Calculated properties

reaction Ir(acac)(CO)2* → Ir(CH3C(O)CC(CH3)O)(CO)2* + H* on Ir(111) precovered with 6.2 CH3 per nm², 1.61 nm² cell, acac: acetylacetonate
functional: harmonic transition-state theory on r²SCAN+rVV10//rev-vdW-DF2
remark: the same calculation in rev-vdW-DF2 missed its lab check on clean surfaces' barriers; the barrier may be too high, as the path starts above the reactants' lowest state; may be too fast, as any rise to the separated fragments isn't counted
log10(k_1/s⁻¹), forward step, T = 200 °C: -5.1
log10(k_1/s⁻¹), forward step, T = 300 °C: -2.1
log10(k_1/s⁻¹), forward step, T = 400 °C: 0.0
log₁₀ of the reaction probability per gas-surface collision at 300 °C, without blocking by the layer: -1.6